CoMnNa2As2 (space group P-4m2), +1.6% biaxial strain in the (110) plane, other dimensions held
functional: PBEsol
remark: doubtful
N(E) within ~0.2 eV of EF: 0.654 states/eV per atom
spin polarization ratio near the Fermi energy: 4.39 %
highest spin moment of any atom: 2.467 μ_B
total energy per atom referenced to zero strain: 2.835 meV/atom
mean biaxial stress (tension positive): 1.613 GPa

CaSrF4 (space group P4/mmm)
functional: PET-MAD-S 1.6 (machine-learned potential)
average volume per atom: 14.8 Å^3/atom

Pd3Pt3CoMn (space group P-4m2), -1.2% uniaxial strain along [001]
functional: PBEsol
N(E) within ~0.2 eV of EF: 1.335 states/eV per atom
spin polarization ratio near the Fermi energy: -35.03 %
highest spin moment of any atom: 3.957 μ_B

rutile GeO2 (space group P42/mnm), +0.5% biaxial strain in the (001) plane
functional: GW (G₀W₀@PBEsol)
calculated minimum direct band gap: 3.599 eV
experiment: unstrained GeO2 (rutile, P42/mnm): band gap = 4.68 eV

molybdenum dibromide dioxide, two-dimensional crystal, -0.5% biaxial strain in its plane
functional: rSCAN
VBM depth below vacuum: 7.32 eV

ruthenium
functional: r2SCAN
N(E) within ~0.2 eV of EF: 0.752 states/eV per atom
mean magnitude of the group velocity on the Fermi surface: 7.151 10⁵ m/s

TiMoIr3Co3 (space group P-4m2)
functional: LDA
remark: doubtful: it includes the strain energy of another functional's geometry
formation energy per atom: -0.39 eV per atom

hcp Rh (space group P63/mmc), +1.6% uniaxial strain along [11-20]
functional: GFN1-xTB (tight binding)
wavenumber of the lowest-lying optical phonon at the Brillouin zone centre (negative if imaginary): 93.34 1/cm